Within WC, CdBeHg2Te4 (I-42m) (remark: doubtful: it includes the strain energy of another functional's geometry) is found to have an energy of mixing from CdHg3Te4 and CdBe3Te4 in the I-42m structure of 5.643 meV/atom.